First-principles data

NiLiO2(100) (C2/m) (4.7 Å film) was studied in PBEsol, where its highest spin magnetic moment among all atomic sites equals 0.632 μ_B.